Formula & Symmetry & Case & experimental value & Functional & Remark & Result \\
\hline
CuAl2-type Cr$_{2}$B(100) & - & slab thickness = 5.1 Å & Cr2B (phase not stated): work function = 2.58 eV (298 K) & r²SCAN & doubtful & E$_{vac}$ − E$_{F}$ 3.73 eV \\
trigonal TaMn$_{3}$ intermetallic & P3m1, No. 156 & $\mathrm{Pb_{Ta}}$ center (next to 13 Mn and 3 Ta), 1/9 substitution & - & r²SCAN & not the ground state & density of states N(E) averaged over approximately E$_{F}$ ± 0.4 eV 0.901 states/eV per atom; spin polarization near E$_{F}$ 35.05 %; net spin magnetisation per cell 36.08 μB; largest local magnetic moment (spin contribution) 3.495 μB \\
PtPd4Bi & - & (010) film, about 8 Å thick (on the ordered crystal's own axes), with Zn for the outermost Pd & - & HSE & - & calculated band gap 0.00 eV \\
Mg4Cu5Zn & P4/mmm & (110) surface, 6.5 Å film & - & vdW-DF2 & - & E$_{vac}$ − E$_{F}$ 3.80 eV \\